Computed values

With DD-PBE0 on HSE06 geometries, we obtain for silver at a substitutional site paired with an interstitial hydrogen atom in diamond cubic silicon (charge 0, spin 1, about C3v symmetry, nucleus: H with 1 Si at 1.49 Å and 1 Ag at 1.96 Å, part of the defect, 3.16 Å from the atom with the most spin) (remark: not fully relaxed) an A_iso(¹H) of -0.10 MHz, a ¹H dipolar hyperfine coupling T (A∥ = a_iso + 2T) of 0.60 MHz and a net spin within the atom's Voronoi cell of 0.038 electrons.
Calculations on hafnium at the aluminum position paired with an interstitial hydrogen atom in wurtzite aluminum nitride (charge +1, spin 1/2, about Cs symmetry, nucleus: H with 2 Al at 2.00 to 2.01 Å, 4 N at 2.04 to 2.29 Å and 1 Hf at 2.08 Å, part of the defect and with the most spin) with DD-PBE0 on HSE06 geometries (remark: this charge is never the stable one) yield an A_iso(¹H) of 1030 MHz, a ¹H dipolar hyperfine coupling T (A∥ = a_iso + 2T) of 3.97 MHz and a net spin within the atom's Voronoi cell of 0.502 electrons.
Calculations on As on Ga's site next to interstitial H in zinc-blende GaAs in F-43m (charge 0, spin 1/2, about C3v symmetry, nucleus: H with 1 As at 1.56 Å, part of the defect, 2.83 Å from the atom with the most spin) with r2SCAN on HSE06 geometries (remark: this charge is never the stable one) yield an A_iso(¹H) of -6.84 MHz, a ¹H dipolar hyperfine coupling T (A∥ = a_iso + 2T) of 0.75 MHz and a net spin within the atom's Voronoi cell of 0.004 electrons.
With DD-PBE0 on HSE06 geometries, we obtain for As on N's site next to interstitial H in wurtzite GaN in P63mc (charge 0, spin 1/2, about Cs symmetry, nucleus: H with 1 N at 1.06 Å and 1 Ga at 1.82 Å, part of the defect, 1.82 Å from the atom with the most spin) (remark: this charge is never the stable one) an A_iso(¹H) of -42.2 MHz, a ¹H dipolar hyperfine coupling T (A∥ = a_iso + 2T) of 37.9 MHz and a net spin within the atom's Voronoi cell of 0.232 electrons.